First-principles data

Ba2MgH6 (Fm-3m), antimony-for-magnesium substitution, 1-in-8 replacement
functional: HSE06
computed largest spacing between adjacent energy levels near the Fermi level: 1.532 eV
computed highest occupied to lowest unoccupied eigenvalue gap: 0.753 eV
cell spin magnetic moment: 1 Bohr magnetons
max. atomic spin moment m_s: 0.072 Bohr magnetons

Ga2Al2B3P7 (Cm), neutral boron vacancy (site 1 of 3), supercell of 42 atoms
functional: PBE0
remark: doubtful: the moment doesn't fit the electron count, so bands are partly filled on this k-mesh
computed highest occupied to lowest unoccupied eigenvalue gap: 0.000 eV
cell spin magnetic moment: 1.5 Bohr magnetons
max. atomic spin moment m_s: 0.230 Bohr magnetons

TiS3 (P2_1/m), calcium-for-titanium substitution, 1-in-8 replacement
functional: r2SCAN+rVV10
computed largest spacing between adjacent energy levels near the Fermi level: 0.347 eV
computed highest occupied to lowest unoccupied eigenvalue gap: 0.347 eV
experiment: undoped TiS3 (P21/m): band gap = 1.3 eV

Sr2PdGa3 (P-6m2), (11-20) surface, 8.7 Å film
functional: PET-MAD-S 1.6 (machine-learned potential)
surface energy γ: 0.99 J/m^2

CdPbO3 (R-3)
functional: LAK
conduction-band effective mass: 0.14 m_0

ScAuCuGa (F-43m)
functional: PET-OMAD-S (machine-learned potential)
remark: without LO-TO splitting
highest Γ-point phonon frequency: 229 1/cm

(3 1 1) fluorite-type PtSn2 surface, t_film = 9.7 Å
functional: PBEsol
DOS near E_F (about ±0.2 eV): 0.417 states/eV per atom

Mg2Ga5 (I4/mmm), neutral Ga-on-Mg antisite, 28-atom cell
functional: r2SCAN
mean outward displacement of first-shell atoms from the defect site: -0.016 Å
largest displacement of a host atom: 0.056 Å

MnSn4 (Fmmm), neutral oxygen interstitial, supercell of 30 atoms
functional: PBEsol+DMFT
largest long-lived d-shell local moment in the paramagnetic state: 3.309 Bohr magnetons
largest instantaneous d-shell magnetic moment: 3.506 Bohr magnetons

SrPdAu4 (P-6m2), neutral palladium on the gold site (8-fold site), 36 atoms per supercell, pure elements as reference
functional: optB88-vdW
remark: doubtful: it includes the strain energy of another functional's geometry
E_form: -0.18 eV

MoCS (Cmc21)
functional: LDA
DOS near E_F (about ±0.2 eV): 0.203 states/eV per atom

SrLa2 (I4/mmm)
functional: AM05
remark: without LO-TO splitting
highest Γ-point phonon frequency: 111 1/cm

PtCu6 (R-3), (11-20) surface, 10.2 Å film
functional: HSE06
remark: doubtful: it includes the strain energy of another functional's geometry
surface energy γ: 1.52 J/m^2

(0 0 1) ZrAuGa surface (Pnma), t_film = 11.8 Å
functional: r2SCAN
electron work function: 4.05 eV

Cs2TcF6 (P-3m1), neutral fluorine self-interstitial, 27 atoms per supercell, pure elements as reference
functional: PET-MAD-S 1.6 (machine-learned potential)
E_form: -2.06 eV

Sr4PbS5 (I4/mmm)
functional: HSE06
mean atomic volume: 27.3 A^3/atom